Compound & Symmetry & Case & Method & Remark & Result \\
\hline
IrNiCu4 & #123 & - & GGA-PBEsol & doubtful & electron-phonon coupling constant λ 0.260 \\
ScVB4 & #191 & - & r2SCAN+SOC & - & volume 8.8 Å³ per atom \\
PtRhAl2 & I-4m2 & on the lattice of PtNiAl2 & MS-PBEl & - & density of states within about 0.2 eV of the Fermi level 0.422 states/eV per atom; mean Fermi velocity 5.775 10⁵ m/s \\
Ba2CoZnN & P4/mmm & - & SevenNet-l3i5 (machine-learned potential) & - & shear modulus (Hill average) 24.53 GPa; Young's modulus (Hill average) 61.79 GPa; elastic constant C11 71.13 GPa; elastic constant C12 11.99 GPa; elastic constant C13 14.73 GPa; elastic constant C33 202.4 GPa \\
C7Ge4Si & #156 & - & GGA-PBEsol & - & formation energy 0.79 eV per atom \\
ScAgCuAl & #216 & - & HSEsol & - & theoretical band gap 0.00 eV \\
ordered CdS0.6Se0.2Te0.2 & #160 & - & MACE-MPA-0 (machine-learned potential) & - & shear modulus (Hill average) 13.62 GPa; Young's modulus (Hill average) 37.00 GPa; elastic constant C11 65.65 GPa; elastic constant C12 33.19 GPa; elastic constant C13 29.66 GPa; elastic constant C33 74.50 GPa \\
LiZrRuAs & #216 & - & GGA-PBEsol & - & volume 14.6 Å³ per atom \\
BeZn2Ge3As6 & #5 & - & HSE & - & formation energy -0.22 eV per atom \\
ScPdP & #216 & - & mBEEF & - & hole mass (harmonic mean over directions) 0.216 m_e \\
MoAsP & #31 & - & RPA@r2SCAN & - & energy of mixing from MoAs2 and MoP2 in the P-6m2 structure 13.11 meV/atom \\
NiAs-type MgSe & - & - & LAK & - & volume 20.8 Å³ per atom \\
SrMg2PAs & #156 & - & GGA-PBEsol & - & elastic constant C13 27.95 GPa; elastic constant C33 94.64 GPa; elastic constant C44 44.95 GPa; Poisson's ratio (Hill average) 0.204; longitudinal speed of sound in a polycrystal 5.608 km/s; transverse speed of sound in a polycrystal 3.420 km/s \\
LaPtP & #194 & - & GGA-PBEsol & - & resistivity times mean free path, ρλ (in the basal plane) 25.44 10⁻¹⁶ Ω m²; resistivity times mean free path, ρλ (along c) 58.86 10⁻¹⁶ Ω m²; Poisson's ratio (Hill average) 0.321; longitudinal speed of sound in a polycrystal 4.458 km/s; transverse speed of sound in a polycrystal 2.290 km/s; elastic Debye temperature 278.7 K \\
LuScAs2O8 & I-4 & - & r²SCAN & - & formation energy -2.52 eV per atom \\
CaSeS & Cmcm & - & r2SCAN+D3(BJ) & - & volume 24.5 Å³ per atom \\
ordered Al0.5Ga0.5P0.25As0.75 & #25 & - & DD-RSH-CAM & - & theoretical band gap 2.00 eV \\
ordered Cd0.6Zn0.4Se0.6S0.2Te0.2 & #8 & - & HSE & without LO-TO splitting & highest zone-center phonon 295 cm⁻¹ \\
Ge4RuP4 & #1 & - & SG4 & - & volume 17.7 Å³ per atom \\
AgAuTe2 & #156 & - & r²SCAN & - & resistivity from phonons at 300 K (in the basal plane) 54.30 μΩ cm; resistivity from phonons at 300 K (along c) 69.31 μΩ cm; electron-phonon coupling constant λ 1.004; electrons' mean free path at 300 K 2.619 nm \\
ReMoB2 & #38 & - & DFT-LDA & - & volume 9.9 Å³ per atom \\
Sc2ZnAl3 & #166 & -0.75% biaxial strain in the (0001) plane & GGA-PBEsol & - & lowest optical phonon at the zone centre (negative if imaginary) 122.7 cm⁻¹ \\
Sc2AgGa & Fm-3m & - & r²SCAN & - & density of states within about 0.2 eV of the Fermi level 0.631 states/eV per atom; mean Fermi velocity 3.229 10⁵ m/s \\
Ba2WAlO6 & #225 & - & GGA-PBEsol & - & volume 12.3 Å³ per atom \\